Calculated properties

[optB88-vdW//rev-vdW-DF2] dissociation of adsorbed SiHCl into adsorbed SiH and Cl on Co(0001) (remark: the same calculation in rev-vdW-DF2 missed its lab check): ETS − EIS, with the adsorbed reactant as initial state = 0.08 eV
[optB88-vdW//rev-vdW-DF2] dissociation of adsorbed CFO into adsorbed CO and F on Ru(0001) (remark: the same calculation in rev-vdW-DF2 missed its lab check): ETS − EIS, with the adsorbed reactant as initial state = 0.31 eV
[optB88-vdW//rev-vdW-DF2] CHC(C)CH* fragmentation step giving CHCC* + CH* on an Mo(111) slab (remark: the same calculation in rev-vdW-DF2 missed its lab check; the barrier may be too low, as DFT didn't follow the whole path): ETS − EIS, with the adsorbed reactant as initial state = 0.79 eV
[rev-vdW-DF2] surface reaction SiF3I_ads → SiF3_ads + I_ads on CoSi(100), Co/Si termination (remark: this method missed its lab check): ETS − EIS, with the adsorbed reactant as initial state = 0.22 eV, apparent activation energy relative to the gas-phase reactant = -0.52 eV
[r2SCAN+rVV10//rev-vdW-DF2] the reaction Al(Me-amd)(CH3)2* → Al(Me-amd)(CH3)* + CH3* on Al-terminated RuAl(100), Me-amd: N,N'-dimethylacetamidinate (remark: the same calculation in rev-vdW-DF2 missed its lab check): ETS − EIS, with the adsorbed reactant as initial state = 0.97 eV, apparent activation energy relative to the gas-phase reactant = -0.94 eV
[r2SCAN+rVV10//rev-vdW-DF2] bond cleavage in Ta(CH3)(NH2)Cl2* yielding Ta(CH3)(NH)Cl2* + H* on ε-TaN(10-11) terminated by N atoms (remark: the same calculation in rev-vdW-DF2 missed its lab check): ETS − EIS, with the adsorbed reactant as initial state = 1.06 eV
[r2SCAN+rVV10//rev-vdW-DF2] surface reaction CH3CH2CC_ads → CH3CHCC_ads + H_ads on CoSi2(110), Co/Si termination (remark: the same calculation in rev-vdW-DF2 missed its lab check): ETS − EIS, with the adsorbed reactant as initial state = 0.88 eV
[rev-vdW-DF2] surface reaction CH2CHC(ads) → CHCHC(ads) + H(ads) on the Mo/N-terminated (001) plane of β-Mo2N (remark: this method missed its lab check; the program warned about an electronic state): ETS − EIS, with the adsorbed reactant as initial state = 1.54 eV
[optB88-vdW//rev-vdW-DF2] surface reaction HCHO_ads → HCO_ads + H_ads on HfN(100), Hf/N termination (remark: the same calculation in rev-vdW-DF2 missed its lab check; the program warned about an electronic state): ETS − EIS, with the adsorbed reactant as initial state = 1.06 eV, apparent activation energy relative to the gas-phase reactant = -1.49 eV
[r2SCAN+rVV10//rev-vdW-DF2] dissociation of adsorbed CH2CHCH into adsorbed CH2CHC and H on Ir(211) (remark: the same calculation in rev-vdW-DF2 missed its lab check): ETS − EIS, with the adsorbed reactant as initial state = 0.84 eV
[optB88-vdW//rev-vdW-DF2] reaction (Cp)* → cyclo[CCHCHCHCH]* + H* on Ni-terminated δ-Ni2Si(100) (axes b < a < c) (remark: the same calculation in rev-vdW-DF2 missed its lab check): ETS − EIS, with the adsorbed reactant as initial state = 1.11 eV
[rev-vdW-DF2] Br atom transfer from adsorbed SiBrI2 to the Si-terminated C54-TiSi2(111) surface, leaving SiI2* (remark: this method missed its lab check): ETS − EIS, with the adsorbed reactant as initial state = 0.15 eV
[rev-vdW-DF2] reaction Al(N(CH3)2)2* → Al(N(CH3)2)* + N(CH3)2* on Al-terminated θ-CuAl2(001) (remark: this method missed its lab check; the surface itself rearranges): ETS − EIS, with the adsorbed reactant as initial state = 0.76 eV
[rev-vdW-DF2] reaction W((CH3)3CN)2(N(CH3)2)2* → W((CH3)3CN)2(CH3NCH2)(N(CH3)2)* + H* on Si-terminated tetragonal WSi2(112) (remark: this method missed its lab check): ETS − EIS, with the adsorbed reactant as initial state = 1.78 eV, apparent activation energy relative to the gas-phase reactant = -1.01 eV
[rev-vdW-DF2] reaction AlCpI* → AlI* + (Cp)* on Al/Ir-terminated IrAl(110) (remark: this method missed its lab check; DFT didn't follow the whole path): ETS − EIS, with the adsorbed reactant as initial state = 0.89 eV
[rev-vdW-DF2] decomposition of MoBr2* to MoBr* + Br* over silicon-terminated tetragonal MoSi2(112) with preadsorbed oxygen (12.1 atoms/nm²), supercell area of 1.24 nm² (remark: this method missed its lab check on clean surfaces' barriers; the surface itself rearranges; a bond is so stretched that an adsorbate may be little more than its pieces; the layer has a lower arrangement that the search missed; the saddle has no imaginary mode on a rigid slab; may include a further rebuilding of the surface): ETS − EIS, with the adsorbed reactant as initial state = 0.78 eV
[r2SCAN+rVV10//rev-vdW-DF2] dissociation of adsorbed CHC(CF2)O into adsorbed CHC(CF)O and F on Cu(111) (remark: the same calculation in rev-vdW-DF2 missed its lab check): ETS − EIS, with the adsorbed reactant as initial state = 0.47 eV
[r2SCAN+rVV10//rev-vdW-DF2] Al(N(CH3)2)2(Me-amd)(ad) → Al(N(CH3)2)(Me-amd)(ad) + N(CH3)2(ad) (NiAl(110) slab, Al/Ni termination), Me-amd: N,N'-dimethylacetamidinate (remark: the same calculation in rev-vdW-DF2 missed its lab check): ETS − EIS, with the adsorbed reactant as initial state = 0.38 eV, apparent activation energy relative to the gas-phase reactant = -2.17 eV
[rev-vdW-DF2] splitting of adsorbed CH into adsorbed carbon and adsorbed H on Si-terminated Mo5Si3(110) (remark: this method missed its lab check): ETS − EIS, with the adsorbed reactant as initial state = 1.54 eV
[r2SCAN+rVV10//rev-vdW-DF2] surface reaction CH3N(CH3)CH2CHN(CH)CH3_ads → CH3N(CH3)CH2CHN(C)CH3_ads + H_ads on CoAl(110), Al/Co termination (remark: the same calculation in rev-vdW-DF2 missed its lab check; the slab's lower magnetic state isn't used): ETS − EIS, with the adsorbed reactant as initial state = 0.46 eV
[optB88-vdW//rev-vdW-DF2] reaction MoH2Cp2* → MoHCp2* + H* on Si-terminated Mo3Si(110) (remark: the same calculation in rev-vdW-DF2 missed its lab check): ETS − EIS, with the adsorbed reactant as initial state = 0.35 eV, apparent activation energy relative to the gas-phase reactant = -1.10 eV
[optB88-vdW//rev-vdW-DF2] dissociation of adsorbed SiHCl into adsorbed SiCl and H on W(110) (remark: the same calculation in rev-vdW-DF2 missed its lab check): ETS − EIS, with the adsorbed reactant as initial state = 0.03 eV
[rev-vdW-DF2] the reaction Ni(PF3)2* → Ni(PF3)* + PF3* on Si-terminated NiSi2(111) (remark: this method missed its lab check): ETS − EIS, with the adsorbed reactant as initial state = 0.96 eV
[optB88-vdW//rev-vdW-DF2] dissociation of adsorbed CH3C(CH2)OH into adsorbed CH3C(CH)OH and H on Ni(111) (remark: the same calculation in rev-vdW-DF2 missed its lab check): ETS − EIS, with the adsorbed reactant as initial state = 0.56 eV, apparent activation energy relative to the gas-phase reactant = -0.49 eV
[RPBE//rev-vdW-DF2] loss of one Cl from SiClOC(CH3)(CHC(CH3)(O))* to form SiOC(CH3)(CHC(CH3)(O))* and Cl* on mixed Ni/Si-terminated NiSi(111): ETS − EIS, with the adsorbed reactant as initial state = 0.73 eV